r2SCAN run on tetragonal NiRuZr₂ (P4/mmm) finished: imaginary dielectric function ε2 (interband only) at 0.5 eV = 87, imaginary dielectric function ε2 (interband only) at 0.75 eV = 59, imaginary dielectric function ε2 (interband only) at 1 eV = 34, imaginary dielectric function ε2 (interband only) at 1.25 eV = 27, imaginary dielectric function ε2 (interband only) at 1.5 eV = 23, imaginary dielectric function ε2 (interband only) at 2 eV = 18
r2SCAN run on cubic AlPdRhZr (F4̄3m) finished: imaginary dielectric function ε2 (interband only) at 3 eV = 16, imaginary dielectric function ε2 (interband only) at 5 eV = 13
r2SCAN run on La2B3C2 (Cmmm) finished: imaginary dielectric function ε2 (interband only) at 3 eV = 7.3, imaginary dielectric function ε2 (interband only) at 5 eV = 5.2
r2SCAN run on CoRh4ZnGa2 (P4/mmm) finished: imaginary dielectric function ε2 (interband only) at 0.5 eV = 22, imaginary dielectric function ε2 (interband only) at 0.75 eV = 28, imaginary dielectric function ε2 (interband only) at 1 eV = 31, imaginary dielectric function ε2 (interband only) at 1.25 eV = 28, imaginary dielectric function ε2 (interband only) at 1.5 eV = 27, imaginary dielectric function ε2 (interband only) at 2 eV = 25
r2SCAN run on Sr2Zn2Sn3 (Cmcm) finished: imaginary dielectric function ε2 (interband only) at 3 eV = 14, imaginary dielectric function ε2 (interband only) at 5 eV = 4.8
r2SCAN run on tetragonal AlIr₂TaY (I4̄m2) finished: imaginary dielectric function ε2 (interband only) at 3 eV = 13, imaginary dielectric function ε2 (interband only) at 5 eV = 10
r2SCAN run on monoclinic Au₅Ca₅Zn₂ (C2/m) finished: imaginary dielectric function ε2 (interband only) at 3 eV = 5.6, imaginary dielectric function ε2 (interband only) at 5 eV = 4.7
r2SCAN+rVV10 run on monoclinic BiP (C2/m) finished: imaginary dielectric function ε2 (interband only) at 0.5 eV = 33, imaginary dielectric function ε2 (interband only) at 0.75 eV = 32, imaginary dielectric function ε2 (interband only) at 1 eV = 30, imaginary dielectric function ε2 (interband only) at 1.25 eV = 20, imaginary dielectric function ε2 (interband only) at 1.5 eV = 17, imaginary dielectric function ε2 (interband only) at 2 eV = 14
r2SCAN run on Hf2Ir3Pt3 (Pmmm) finished: imaginary dielectric function ε2 (interband only) at 3 eV = 30, imaginary dielectric function ε2 (interband only) at 5 eV = 13
r2SCAN run on orthorhombic IrPtZr₂ (Amm2) finished: imaginary dielectric function ε2 (interband only) at 3 eV = 17, imaginary dielectric function ε2 (interband only) at 5 eV = 12
r2SCAN run on tetragonal Ga₆LaY (P4/mmm) finished: imaginary dielectric function ε2 (interband only) at 3 eV = 10, imaginary dielectric function ε2 (interband only) at 5 eV = 7.0
r2SCAN run on orthorhombic Al₃BaNi₂ (Cmcm) finished: imaginary dielectric function ε2 (interband only) at 3 eV = 13, imaginary dielectric function ε2 (interband only) at 5 eV = 7.4